Calculated properties

Crystal & Symmetry & Theory & net spin moment [Bohr magnetons per atom] \\
\hline
soluble anhydrite (CaSO$_4$) & P6$_2$22 & r2SCAN & 0.00 \\
zirconium sulfide (Zr$_2$S$_3$) & C2/m & r2SCAN & 0.00 \\
KLi2In3As4 & I-4m2 & r2SCAN & 0.00 \\
lithium yttrium copper silicide (Li$_2$YCu$_2$Si$_2$) & R$\bar{3}$m & r2SCAN & 0.00 \\
KNa$_2$LiS$_2$O$_8$ & P$\bar{3}$ & r2SCAN & 0.00 \\
Sr$_2$(C$_2$HO$_4$)$_2$(C$_2$O$_4$)·2H$_2$O & P2$_1$/c & r2SCAN & 0.00 \\
magnesium gold phosphide (MgAuP) & F$\bar{4}$3m & r2SCAN & 0.00 \\
LuPdAgSn intermetallic & F$\bar{4}$3m & r2SCAN & 0.00 \\
WC-type NbN & - & r2SCAN & 0.00 \\
SrYHg2 & Fm-3m & PBE & 0.00 \\
strontium tin phosphide (SrSn$_2$P$_2$) & R$\bar{3}$m & r2SCAN & 0.00 \\
ScPd$_5$Al$_2$ intermetallic & I4/mmm & r2SCAN & 0.00 \\
nickel hafnium telluride (NiHfTe$_2$) & P3m1 & r2SCAN & 0.00 \\
LaInSb2 & Cmcm & r2SCAN & 0.00 \\
potassium magnesium molybdenum nitride (K$_4$MgMoN$_4$) & Pban & PBEsol & 0.00 \\
zirconium niobium boride (ZrNbB$_2$) & Amm2 & r2SCAN & 0.00 \\
Y3Pd4Cu4Sb4 & P-43m & r2SCAN & 0.00 \\
CaSr$_2$ICl$_5$ & Pca2$_1$ & r2SCAN+rVV10 & 0.00 \\
RhO$_2$H & R3m & r2SCAN+D4 & 0.00 \\
rubidium lithium tin oxide (RbLiSnO$_2$) & C2/m & optB86b-vdW & 0.00 \\
zinc selenide (Zn$_2$Se$_7$) & C2 & r2SCAN+rVV10 & 0.00 \\
Re$_2$Sr$_2$O$_3$N$_3$ & R$\bar{3}$m & r2SCAN & 0.00 \\
BPO4 & Cm & HSE06 & 0.00 \\
Cs$_3$H$_3$S$_2$ & C2 & r2SCAN+rVV10 & 0.00 \\